DFT results

Br-terminated Si(111) with one Br per top-layer Si atom, etch step (*Si)2SiBr2 + HBr(g) → (*Si)SiBr3 + *SiH (HBr breaking the Si-Si back bond; once the site has reacted with 1 HBr), surface area of 1.15 nm² per cell by r²SCAN+rVV10 (remark: includes the strain of a crowded layer) → zero-point energy change upon adsorption prior to reaction 0.03 eV